bare W(110) vs. amorphous Si3N4 (4.3 nm⁻² NH2, 4.3 nm⁻² NH), initial uptake of bis(cyclopentadienyl)dimethylhafnium with no inhibitor, precursor pressure at the surface 10 Pa
functional: transition-state theory on r²SCAN+rVV10 (no better than guessing on published processes)
remark: this method missed its lab check on sticking probabilities; first steps on ideal surfaces, not a film's selectivity; one patch of a glass that a learned potential made; the slab has a lower form; this approach missed its lab check on selectivity; uptake on W(110) may be too high
log10 of the W(110)/Si3N4 uptake rate ratio at 150 °C: 8.1
log10 of the W(110)/Si3N4 uptake rate ratio at 250 °C: 7.9
log10 of the W(110)/Si3N4 uptake rate ratio at 350 °C: 7.7